First-principles data

Formula, Case, Method, Bond distance of the new In-N bond in the product state [Å], Bond distance of the new C-In bond in the product state [Å]
clean InN(10-10), "reaction In(CH3)3(g) → In(CH3)2* + CH3* (dissociative adsorption; In(CH3)2 goes to the N atom and CH3 to the In atom) at two bonded surface atoms (bare In and bare N), 1.61 nm² cell", r²SCAN+rVV10, 2.12, 2.18